ωB97M-V//ωB97X-D3(BJ) predicts that gaseous CoCl2(C2H4) (name: dichloro(ethylene)cobalt) has a ground-state multiplicity of 4.